DFT results

[DFT (PBEsol)] CrTi2HfN4 [Pmmm], -2% biaxial strain parallel to (001): computed band gap = 0.00 eV
[RPBE+SOC] HfO2, sheet: computed band gap = 4.96 eV
[DFT (LDA)] ordered Sc0.5Al0.5N [R-3m]: computed band gap = 0.60 eV
[RPBE] ordered Ge0.5Si0.5O2 [Cmmm], +2% biaxial strain parallel to (001): computed band gap = 2.67 eV
[DFT (PBEsol)] ordered SnSe1.25S0.75 [Cm], +2% biaxial strain parallel to (010), zero out-of-plane strain: computed band gap = 0.23 eV
[HSE06@PBE] ordered Hf0.5Zr0.5O2 [Pban]: computed band gap = 6.25 eV
[DFT (LDA)] WSi3O8 [C2] (remark: doubtful: it relaxed to a cell whose proportions differ from the given one's by over 8%): computed band gap = 1.12 eV
[HSE06@PBE] ordered In0.5Al0.5N [Cm], +1.2% biaxial strain parallel to (100): computed band gap = 2.16 eV; vs lab value: In0.5Al0.5N (alloy, wurtzite, P63mc): optical gap = 2.56 eV (film, sputtered on sapphire, degenerate n-type 10^20-10^21 cm-3, Burstein-Moss shifted)
[DFT (PBEsol)] SnW3O8 [R-3]: computed band gap = 0.00 eV
[HSE06@PBE] Be2ZnBr6 [C222]: computed band gap = 4.87 eV
[GW (G0W0 from PBE)] ZnWO4 [F-43m]: computed band gap = 6.93 eV
[DFT (PBE)] Pb2FeTaO6 [Pmm2], -1% biaxial strain in the (010) plane (remark: not the ground state): computed band gap = 0.00 eV
[LDA+SOC] YLuV2O8 [I-4m2]: computed band gap = 2.77 eV
[DFT (PBEsol)] Ni3Al [P-6m2]: computed band gap = 0.00 eV; vs lab value: Ni3Al (phase not stated): band gap = 0 eV (metallic, no gap)
[PBE0@PBE] Hg2ZnTe3 [C2], +2% biaxial strain parallel to (001), zero out-of-plane strain: computed band gap = 1.85 eV
[DFT (PBEsol)] ZnSnN2 [P-6m2], +2% uniaxial strain along [1-100]: computed band gap = 0.00 eV
[DFT (PBEsol)] anti-CdCl2-type Cs2O: computed band gap = 0.91 eV; vs lab value: band gap = 2.0 eV
[optB86b-vdW] SnSiGe2 [Pm]: computed band gap = 0.00 eV
[hybrid DFT (HSE06)] Sc2Ge2Se5, sheet, +2% biaxial strain in its plane: computed band gap = 1.17 eV
[DFT (PBE)] ordered LiIn0.75Ga0.25Se2 [R3m] (remark: doubtful: the gap is so narrow that the bands may be crossed or inverted): computed band gap = 0.14 eV
[PBE0@PBE] wurtzite BP: computed band gap = 2.22 eV; vs lab value: BP (phase not stated): band gap = 2.1 eV (indirect, approximate)
[DFT (r2SCAN)] BiRuO3 [R3c], +2.4% strain applied along the [0001] axis: computed band gap = 0.00 eV
[HSE06@PBE] GeSi2N4 [Cc], +1% biaxial strain parallel to (001): computed band gap = 4.63 eV
[DFT (PBEsol)] Mn3FeNi4 [P4/mmm], -2% biaxial strain parallel to (001): computed band gap = 0.00 eV
[HSE06@PBE] InGa3Al2N6 [Cm], +2% biaxial strain parallel to (001): computed band gap = 2.76 eV
[hybrid DFT (HSE06)] ordered AlTe0.25Se0.25S0.5 [P3m1]: computed band gap = 1.01 eV
[DFT (r2SCAN)] Ba3SnI8 [P3m1]: computed band gap = 1.86 eV
[HSE06@PBE] ZrGeSiO6 [P2]: computed band gap = 6.38 eV
[DFT (LDA)] ordered Hf0.25Zr0.75O2 [R-3m]: computed band gap = 3.20 eV
[PBE0] Al2NP [P3m1], at 5 GPa: computed band gap = 1.23 eV
[hybrid DFT (HSE06)] ordered Hf0.5Ti0.5S2 [P-3m1], +2% biaxial strain parallel to (0001): computed band gap = 1.09 eV
[DFT (PBEsol)] Hf2Zr3TiN6 [Cm], +1% biaxial strain parallel to (001): computed band gap = 0.00 eV